DFT results

Mn-Fe-Co-Ni compound MnFe$_{2}$CoNi (No. 99) by DFT (PBEsol) (remark: doubtful) → magnetic moment 1.26 μ_B/atom
GdCr2Ge2 (I4/mmm) by hybrid DFT (HSE06) → magnetic moment 1.42 μ_B/atom
LiCuVF6 (P312) by OFR2 → magnetic moment 0.11 μ_B/atom
Eu-Cu-Sn compound EuCu$_{4}$Sn$_{2}$ (No. 140) by DFT (PBEsol) → magnetic moment 0.99 μ_B/atom
titanium iron nitride Ti$_{2}$FeN (No. 194), lattice parameters set to Hf$_{2}$FeN values by PBEsol+SOC → magnetic moment 0.31 μ_B/atom
Cr-Au-Ni compound CrAu$_{2}$Ni (No. 119), under uniaxial strain of -2.4% in the [110] direction by DFT (r2SCAN) → magnetic moment 0.00 μ_B/atom
CsOsBr6 (R-3m) by N12-SX → magnetic moment 0.38 μ_B/atom
Ce2Ru2Al2C (C2/m), -1.5% uniaxial strain along [100] by DFT (PBEsol) → magnetic moment 0.12 μ_B/atom
Ba2 Fe1 Se6 Sr1 (I4/m, no. 87) by hybrid DFT (HSE06) → magnetic moment 0.40 μ_B/atom
Cr-Mn-Pt compound CrMnPt$_{6}$ (No. 123), (110) biaxial strain, ε = +2% by LAK → magnetic moment 1.08 μ_B/atom
Co2Pd2Si (Cmmm) by DFT (r2SCAN) → magnetic moment 0.67 μ_B/atom
FeIr4In3 (P4/mmm), -2.4% biaxial strain in the (001) plane by GAM (remark: doubtful: it relaxed to a cell whose proportions differ from the given one's by over 8%) → magnetic moment 0.59 μ_B/atom